Computed values

Crystal & System & Functional & Remark & Result \\
\hline
amorphous InGaZnO4 & In atom (bonded to 6 O; 3.87 Å from the defect) at an O vacancy holding one H (charge +1; as H on metal; the missing O was bonded to 1 Ga and 3 Zn; nearest metals Zn at 1.8 Å, Zn at 1.9 Å, Zn at 2.6 Å, Ga at 3.0 Å and In at 3.4 Å) & HSE06 on r2SCAN geometries & such values missed their lab check, which had only other elements; a learned potential made the glass; the sign means little, as η is near 1 & quadrupole coupling C_Q of ¹¹⁵In 176 MHz \\
amorphous In-Ga mixed oxide with a molar In-to-Ga ratio of 1:1 & In atom (bonded to 5 O; 2.65 Å from the defect) at interstitial H (charge +1; as a hydroxyl; nearest metals In at 2.7 Å, Ga at 2.7 Å, In at 2.7 Å, Ga at 2.8 Å and In at 2.9 Å) & LAK on r2SCAN geometries & such values missed their lab check, which had only other elements; a learned potential made the glass; includes a lasting rearrangement of the glass; the sign means little, as η is near 1 & quadrupole coupling C_Q of ¹¹⁵In 177 MHz \\
amorphous phase of In-Ga-Zn-O with 4:2:3 cation stoichiometry & In atom (bonded to 5 O at 2.06 to 2.52 Å), no defects, quench #4 & r2SCAN with semicore states & such values missed their lab check, which had only other elements; a learned potential made the glass & quadrupole coupling C_Q of ¹¹⁵In -225 MHz \\
amorphous phase of In-Ga-Zn-O with 10:1:1 cation stoichiometry & In atom (bonded to 5 O; 3.29 Å from the defect) at an O vacancy holding two H (charge +2; as one H on metal and a hydroxyl; the missing O was bonded to 3 In and 1 Zn; nearest metals In at 1.9 Å, In at 2.3 Å, Zn at 2.6 Å, In at 2.8 Å and In at 3.4 Å) & r²SCAN & such values missed their lab check, which had only other elements; a learned potential made the glass & quadrupole coupling C_Q of ¹¹⁵In 339 MHz; field-gradient asymmetry η 0.39 \\
amorphous phase of In-Ga-Zn-O with 2:1:3 cation stoichiometry & In atom (bonded to 6 O; 2.88 Å from the defect) at interstitial H (charge -1; as a hydroxyl; nearest metals Zn at 2.5 Å, Zn at 2.6 Å, In at 2.7 Å, In at 2.9 Å and Zn at 2.9 Å) & LAK on r2SCAN geometries & such values missed their lab check, which had only other elements; a learned potential made the glass; it may ionize in a larger cell; metals trap two of the electrons, and in HSE06 such forms are almost never as stable as charge +1 & quadrupole coupling C_Q of ¹¹⁵In 119 MHz \\
amorphous In-Ga-Zn oxide (In:Ga:Zn = 4:1:1) & In atom (bonded to 5 O; 3.89 Å from the defect) at an O vacancy holding one H (charge +1; as H on metal; the missing O was bonded to 3 In and 1 Zn; nearest metals Zn at 1.9 Å, In at 2.1 Å, In at 2.2 Å, In at 2.4 Å and In at 3.6 Å) & HSE06 on r2SCAN geometries & such values missed their lab check, which had only other elements; a learned potential made the glass & quadrupole coupling C_Q of ¹¹⁵In -177 MHz \\
amorphous phase of In-Ga-Zn-O with 2:1:2 cation stoichiometry & In atom (bonded to 6 O; to 5 O without the defect; 3.90 Å from the defect) at an O vacancy holding two H (charge 0; as two H on metals; the missing O was bonded to 2 In, 1 Ga and 1 Zn; nearest metals Zn at 1.9 Å, In at 2.2 Å, Ga at 2.3 Å, In at 2.6 Å and Zn at 3.1 Å) & HSE06 on r2SCAN geometries & such values missed their lab check, which had only other elements; a learned potential made the glass; includes a lasting rearrangement of the glass & quadrupole coupling C_Q of ¹¹⁵In 211 MHz \\
amorphous In-Ga-Zn oxide (In:Ga:Zn = 3:1:1) & In atom (bonded to 5 O; to 6 O without the defect; 3.54 Å from the defect) at an O vacancy (charge +2; the missing O was bonded to 2 In, 1 Ga and 1 Zn; nearest metals Zn at 2.1 Å, In at 2.5 Å, In at 2.5 Å, Ga at 2.7 Å and In at 3.5 Å) & r²SCAN & such values missed their lab check, which had only other elements; a learned potential made the glass; includes a lasting rearrangement of the glass & quadrupole coupling C_Q of ¹¹⁵In -169 MHz; field-gradient asymmetry η 0.36 \\
amorphous phase of In-Ga-Zn-O with 2:1:1 cation stoichiometry & In atom (bonded to 5 O at 2.07 to 2.31 Å), no defects, quench #1 & r2SCAN with semicore states & such values missed their lab check, which had only other elements; a learned potential made the glass & quadrupole coupling C_Q of ¹¹⁵In -277 MHz \\
amorphous In-Ga mixed oxide with a molar In-to-Ga ratio of 3:1 & In atom (bonded to 4 O; 3.94 Å from the defect) at interstitial H (charge +1; as a hydroxyl; nearest metals In at 2.5 Å, In at 2.7 Å, In at 2.7 Å, In at 2.9 Å and In at 3.2 Å) & HSE06 on r2SCAN geometries & such values missed their lab check, which had only other elements; a learned potential made the glass & quadrupole coupling C_Q of ¹¹⁵In -346 MHz \\
amorphous phase of In-Ga-Zn-O with 5:1:6 cation stoichiometry & In atom (bonded to 6 O; 3.46 Å from the defect) at interstitial H (charge -1; as H on metal; nearest metals In at 1.9 Å, In at 1.9 Å, In at 2.8 Å, Zn at 3.0 Å and Zn at 3.2 Å) & r²SCAN & such values missed their lab check, which had only other elements; a learned potential made the glass; usually not the lowest form at this charge & quadrupole coupling C_Q of ¹¹⁵In 319 MHz; field-gradient asymmetry η 0.36 \\
amorphous phase of In-Ga-Zn-O with 1:4:1 cation stoichiometry & In atom (bonded to 6 O at 2.14 to 2.27 Å), no defects, quench #1 & LAK on r2SCAN geometries & such values missed their lab check, which had only other elements; a learned potential made the glass & quadrupole coupling C_Q of ¹¹⁵In 92 MHz \\